Calculated properties

scalar-relativistic MP2 gives an isolated pair of neutral He and Be atoms (lowest electronic state found, relative to the separate atoms) (remark: not checked against measurements) a pair interaction energy at an interatomic distance of 1.2 Å of 2.654 eV, a pair interaction energy at an interatomic distance of 1.3 Å of 2.172 eV, a pair interaction energy at an interatomic distance of 1.4 Å of 1.813 eV, a pair interaction energy at an interatomic distance of 1.5 Å of 1.522 eV, a pair interaction energy at an interatomic distance of 1.6 Å of 1.272 eV and a pair interaction energy at an interatomic distance of 1.8 Å of 0.866 eV.

scalar-relativistic r2SCAN predicts that an isolated Te⁰–I⁰ atom pair (state: lowest found, energy reference: free atoms) (remark: not checked against measurements) has a pair interaction energy at an interatomic distance of 0.8 Å of 790.9 eV, a pair interaction energy at an interatomic distance of 0.9 Å of 505.6 eV, a pair interaction energy at an interatomic distance of 1 Å of 325.4 eV, a pair interaction energy at an interatomic distance of 1.1 Å of 213.8 eV, a pair interaction energy at an interatomic distance of 1.2 Å of 143.9 eV and a pair interaction energy at an interatomic distance of 1.3 Å of 98.60 eV.

scalar-relativistic CCSD(T) predicts that an isolated Ca⁰–Hf⁰ atom pair (state: lowest found, energy reference: free atoms) (remark: not checked against measurements) has a pair interaction energy at an interatomic distance of 0.45 Å of 2629.2 eV, a pair interaction energy at an interatomic distance of 0.5 Å of 1875.3 eV, a pair interaction energy at an interatomic distance of 0.6 Å of 1026.9 eV, a pair interaction energy at an interatomic distance of 0.7 Å of 601.9 eV, a pair interaction energy at an interatomic distance of 0.8 Å of 361.9 eV and a pair interaction energy at an interatomic distance of 0.9 Å of 223.5 eV.

scalar-relativistic MP2 predicts that an isolated He⁰–Mo⁰ atom pair (state: lowest found, energy reference: free atoms) (remark: not checked against measurements) has a pair interaction energy at an interatomic distance of 2.2 Å of 0.413 eV, a pair interaction energy at an interatomic distance of 2.4 Å of 0.266 eV, a pair interaction energy at an interatomic distance of 2.6 Å of 0.169 eV, a pair interaction energy at an interatomic distance of 2.8 Å of 0.106 eV and a pair interaction energy at an interatomic distance of 3 Å of 0.064 eV.